DFT results

CdPtPuO6 [P-31c] by r²SCAN → calculated bandgap 0.74 eV